Simulation summary

(CH3)3CN-covered Si-terminated NbSi2(10-12) (surface cell area 1.53 nm²) was studied in optB88-vdW//rev-vdW-DF2 (remark: not checked against measurements), where its Ē_f per adsorbate (θ = 0.7 nm⁻², zero of energy: CH4(g), NH3(g), H2(g)) equals 1.41 eV, its Ē_f per adsorbate (θ = 1.3 nm⁻², zero of energy: CH4(g), NH3(g), H2(g)) equals 1.42 eV, its Ē_f per adsorbate (θ = 2.0 nm⁻², zero of energy: CH4(g), NH3(g), H2(g)) equals 1.45 eV, its Ē_f per adsorbate (θ = 2.6 nm⁻², zero of energy: CH4(g), NH3(g), H2(g)) equals 1.55 eV, its Ē_f per adsorbate (θ = 3.3 nm⁻², zero of energy: CH4(g), NH3(g), H2(g)) equals 1.76 eV and its Ē_f per adsorbate (θ = 3.9 nm⁻², zero of energy: CH4(g), NH3(g), H2(g)) equals 2.02 eV.
an N dangling bond (backed by two Si) with Se in place of the N near the interface of Si4O5N2 on Si(001) (4.5 Å from interface 2 on the amorphous Si4O5N2 side) was studied in HISS (remark: one site in one model; not checked against measurements), where its passivation reaction energy (negative if exothermic) exchanging atoms with trigonal Se and N2 molecules (Fermi level at mid-gap of Si) equals -0.67 eV.
A Ga atom (with a share of the trapped electrons; neighbours O at 1.88, 1.97, 2.16 and 2.35 Å; nearest metal Zn at 2.65 Å; 1.62 Å from the defect) at an O vacancy (charge 0; the missing O was bonded to 1 In, 1 Ga and 1 Zn; nearest metals Ga at 1.6 Å, Zn at 1.6 Å, In at 2.0 Å, In at 3.5 Å and Ga at 3.6 Å) in a-In–Ga–Zn–O with cation ratio In:Ga:Zn = 2:1:2 was studied in LAK on r2SCAN geometries (remark: such values missed their lab check; a learned potential made the glass; the sign means little, as η is near 1), where its ⁷¹Ga NMR quadrupolar coupling parameter C_Q equals 23.3 MHz and its electric-field-gradient (EFG) asymmetry η equals 0.98.
Within RPBE//rev-vdW-DF2, the reaction CH2CNCH2* → CH2CN* + CH2* on Si-terminated IrSi(011) (axes b < a < c) is found to have an energy barrier for the surface reaction from the adsorbed initial state of 0.68 eV.
wz-GaN with a cation-site Sc concentration of 33.3% (σ = 0, Ga32Sc16N48 SQS (one configuration), homogeneous P reversal, wurtzite → h-BN-like → inverted wurtzite) was studied in HSE06 on r2SCAN+rVV10 geometries (remark: not checked against measurements), where its transition-state energy for polarization switching, relative to the initial polar state equals 209.0 meV per formula unit.
Within RPBE//rev-vdW-DF2, MoCl2 on C/Mo(110) at an C precoverage of 5.3 atoms/nm² (surface cell area 1.12 nm²) (remark: the same calculation in rev-vdW-DF2 missed its lab check on clean surfaces; the surface itself rearranges; the layer has a lower arrangement that the search missed) is found to have a formation energy relative to Mo(s), HCl(g) and H2(g) of -2.42 eV and a coverage-induced change in adsorption energy from the clean surface (positive if weaker) of -0.23 eV.
Within scalar-relativistic CCSD(T), an isolated system of one neutral calcium atom and one neutral tin atom (state: lowest found, energy reference: free atoms) (remark: not checked against measurements) is found to have an E_int at R = 0.7 Å of 595.6 eV, an E_int at R = 0.8 Å of 368.0 eV, an E_int at R = 0.9 Å of 240.0 eV, an E_int at R = 1 Å of 162.3 eV, an E_int at R = 1.1 Å of 112.1 eV and an E_int at R = 1.2 Å of 77.40 eV.
a free-standing Hf0.5Zr0.5O2 slab (parent phase: monoclinic P21/c, orientation: (-111), cation layers: 5) (Hf/Zr/Hf/Zr plane sequence, 4 substitutional NH on O sites per side per 44 Å² cell) was studied in r2SCAN+rVV10 (remark: not checked against measurements; sensitive to the arrangement of H), where its mean bond length of NH with 3 nearest-neighbour cations at the face of lower vacuum energy equals 2.26 Å, its mean QTAIM charge of NH bonded to 3 cations at the surface with the lower vacuum energy level equals -1.25 e, its mean bond length of NH2 with 2 nearest-neighbour cations at the face of lower vacuum energy equals 2.29 Å, its mean QTAIM charge of NH2 bonded to 2 cations at the surface with the lower vacuum energy level equals -0.64 e, its mean cation–O bond length for 3-coordinate O on the lower-vacuum-level side equals 2.11 Å and its mean Bader charge on O atoms coordinated by 3 cations on the lower-vacuum-level face equals -1.33 e.
The reaction Ti-O + H2O → Ti-OH + H-O of one molecule with one Ti-O bond in amorphous TiO2 network (3 typical bonds, averaged) was studied in PBE0-D3(BJ) on r2SCAN+rVV10 geometries (remark: barely checked against measurements; a learned potential made the glass; probably about 0.2 eV too low, to judge by coupled cluster on molecules; the search is unsure in glasses with a metal; at some sites the attacked bond doesn't fully break; at some sites a higher saddle may lie on the way), where its relative TS energy ΔETS (w.r.t. the gas-phase reactant and guest-free glass) equals 1.21 eV.
Within r²SCAN, an O atom (of a hydroxyl; neighbours Ga at 1.87 Å (which has 4 O), In at 2.21 Å (5 O); H at 0.978 Å; 0.98 Å from the defect) at interstitial H (charge -1; as a hydroxyl; nearest metals Ga at 2.5 Å, In at 2.7 Å, Ga at 3.2 Å, In at 3.2 Å and Ga at 3.5 Å) in a-In–Ga–Zn–O with cation ratio In:Ga:Zn = 2:2:1 (remark: such values missed their lab check; a learned potential made the glass; it may ionize in a larger cell; metals trap two of the electrons, and in HSE06 such forms are almost never as stable as charge +1; includes a lasting rearrangement of the glass; the sign means little, as η is near 1) is found to have an electric quadrupole coupling constant C_Q of the O-17 nucleus of -5.95 MHz and an electric-field-gradient (EFG) asymmetry η of 0.92.
Within r2SCAN+rVV10, the reaction B-C + HF → B-F + H-C of one molecule with one B-C bond in Si28B24N54C8H10 model of amorphous SiBCN with 8 at.% hydrogen (local environment of one bond selected as typical: 1.78 Å long, 3 N and 1 C on the attacked B, 3 B and 1 Si on the outgoing C, whose other bonds lie at 81°, 94° and 122° to it) (remark: this method missed its lab check on reaction energies; the glass is a bond-switching model; this glass's gap and easiest reactions may be those of defects; the molecule splits at another bond first) is found to have a reaction free energy (25 °C, 1 bar of each gas) of 0.45 eV, a reaction free energy (400 °C, 1 bar of each gas) of 1.07 eV and a reaction free energy (900 °C, 1 bar of each gas) of 1.90 eV.
Within HSE06-D3//r2SCAN+rVV10, ZnEt2 adsorbed on bare Ge(100), with buckled dimers (p(2×2)) (coverage 0.78 per nm², reacted: split into ZnC2H5 (on Ge) and C2H5 (on Ge), 1 Zn-C bond opened) (remark: the same calculation in r2SCAN+rVV10 missed its lab check; other products may be lower) is found to have a ΔE_ads, reactive, from the gas phase (exothermic < 0) of -2.53 eV.
Within ωB97M-V//ωB97X-D3(BJ), the gas-phase ion-pair formation e⁻ + AlMe2(NHtBu) → AlMe(NHtBu)⁺ + CH3⁻ + e⁻ (remark: not checked against measurements) is found to have an Eth (thermochemical, 0 K) of 9.30 eV.
an isolated pair of neutral Co and Hg atoms (lowest electronic state found, relative to the separate atoms) was studied in scalar-relativistic ωB97M-V (remark: not checked against measurements), where its E_int at R = 1.4 Å equals 32.92 eV, its E_int at R = 1.5 Å equals 21.92 eV, its E_int at R = 1.6 Å equals 14.34 eV, its E_int at R = 1.8 Å equals 6.099 eV, its E_int at R = 2 Å equals 2.400 eV and its E_int at R = 2.2 Å equals 0.873 eV.
A boron-on-gallium substitution in wurtzite GaN (M_tot = 1 μ_B at q = +1, M_tot = 0 μ_B at q = 0) was studied in r²SCAN (remark: one charge would lose its carrier to a band; this method missed its lab check), where its E(+/0) - E_VBM equals -0.40 eV and its E_CBM - E(+/0) equals 2.77 eV.
Within binary-encounter-Bethe (BEB) theory on Hartree-Fock orbitals with an ωB97M-V threshold, gaseous ZrCl3(NC4H8) (name: trichloro(pyrrolidino)zirconium) (remark: not checked against measurements; Hartree-Fock's electronic state may differ from DFT's) is found to have a total electron-impact ionization cross section at 70 eV of 23.8 Å², a total electron-impact ionization cross section at 100 eV of 23.3 Å², a total electron-impact ionization cross section at 200 eV of 18.5 Å², a total electron-impact ionization cross section at 500 eV of 10.8 Å² and a total electron-impact ionization cross section at 1000 eV of 6.55 Å².
Within ωB97M-V//ωB97X-D3(BJ), the gas-phase ligand-exchange reaction Si(OCH3)4 + AlH3 → SiH(OCH3)3 + AlH2(CH3O) is found to have a quantum tunnelling correction factor at 100 °C from the Eckart model for the highest transition state of 1, a quantum tunnelling correction factor at 200 °C from the Eckart model for the highest transition state of 1, a quantum tunnelling correction factor at 300 °C from the Eckart model for the highest transition state of 1 and a quantum tunnelling correction factor at 400 °C from the Eckart model for the highest transition state of 1.
Within harmonic transition-state theory on rev-vdW-DF2, the reaction N2H4* + F* → NH2NH* + HF* on the Ru(0001) surface (remark: this method missed its lab check on barriers; a lower minimum lies just before the saddle) is found to have a lg(kf/s⁻¹) at 200 °C, site-normalised, unit coverages of 9.5, a lg(kf/s⁻¹) at 300 °C, site-normalised, unit coverages of 10.2 and a lg(kf/s⁻¹) at 400 °C, site-normalised, unit coverages of 10.6.
Within r2SCAN+rVV10, the etch step (*O)2SiF2 + HCl(g) + NH3(g) → (*O)SiClF2 + *OH + NH3(g) (HCl breaking the Si-O back bond, with NH3 as the proton's relay) on α-quartz SiO2(0001) slab at a geminal hydroxyl coverage of 9.7 OH/nm² (1.44 nm² surface cell) is found to have a highest occupied level of the slab relative to the vacuum level before reaction of -8.17 eV, an E_LUMO − E_vac of the slab before reaction of -1.95 eV, a highest occupied energy level of the slab relative to vacuum after the reaction step and removal of any gaseous product of -8.16 eV and a lowest unoccupied eigenvalue of the reacted slab, referenced to the vacuum level, with no gas-phase products present of -1.90 eV.
the 180° domain wall on (100) in tetragonal PbTi0.583Zr0.417O3 (one random arrangement of 180 sites) was studied in LDA on r2SCAN+rVV10 geometries (remark: not checked against measurements; the path didn't fully converge; may not be converged with the cell's length), where its mean energy barrier for one-step propagation of a planar domain wall equals 54 mJ/m².
Within r2SCAN ΔSCF on r2SCAN+rVV10 geometries, a Cl atom (bonded to Nb; Cl-Nb 2.33 Å; one of 4 alike) of intact adsorbed NbCl5 on H/Si(100)-(2×1) (1 ML, one H per dimer atom) (at a coverage of 0.85/nm²) (remark: not checked against measurements; less sure, as electrons probably drifted into a level that the hole pulls down) is found to have a Cl 2p3/2 binding energy shift vs. Nb-bonded Cl in gaseous NbCl5 (Cl–Nb bond length 2.27 Å) of -2.40 eV and a final-state (screening) part of the Cl 2p3/2 shift (relative to Cl bonded to Nb in gaseous NbCl5, 2.27 Å from its heavy neighbour) of -1.46 eV.
Within r2SCAN+rVV10, the NiSi2/AlN/NiSi2 stack in short circuit ((0001)-oriented wurtzite film, Si-terminated (001) electrodes) (8 cation monolayers, fluorite-structured NiSi2 epitaxially strained to the film, atomically sharp interfaces, single domain) (remark: not checked against measurements) is found to have a mean cation–anion relative polar displacement along the plane normal in the bulk of 0.59 Å.
Within r2SCAN+rVV10, 6-atom Ti cluster on the Cu(100) surface (most stable flat-lying geometry) (remark: its magnetic state differs between methods) is found to have a shortest Ti-Ti bond length in the cluster of 2.52 Å, a nearest-neighbour distance to surface Cu of 2.50 Å, a net Bader charge of the cluster of 3.75 e, a total Hirshfeld spin moment of the cluster of 8.8 μ_B and an adhesion energy relative to the free cluster frozen in its supported geometry (positive = bound) of 15.44 eV.
Within r²SCAN, a single oxygen vacancy with an added SH unit near the amorphous HfO2/amorphous In2O3 heterointerface (0.6 Å from interface 1 on the amorphous In2O3 side) (remark: one site in one model; the glass itself may hold the carrier; the passivant doesn't stay bonded at the defect; includes a wider rearrangement of the stack; the same calculation in HSE06 missed its lab check) is found to have an ε(+3/+1) − E_VBM, a-In2O3 of 1.12 eV.